First-principles data

PBEsol+SOC run on rhombohedral LuFrSe2 [R-3m] finished: calculated band gap = 1.4 eV